{"compound": "La", "space_group": "R-3m", "method": "DFT-r2SCAN", "smallest lanthanum–lanthanum separation d_min [Å]": 3.70}
{"compound": "V2MoB6", "space_group": "P6/mmm", "method": "DFT-r2SCAN", "smallest boron–boron separation d_min [Å]": 1.70, "nearest-neighbour bond length d(V–B) [Å]": 2.32, "nearest-neighbour bond length d(Mo–B) [Å]": 2.34}